Calculated properties

formula & symmetry & method & volume [Å³ per atom] \\
\hline
Ag2AlGaS4 & I-4 & SevenNet-l3i5+D3(BJ) (machine-learned potential) & 21.1 \\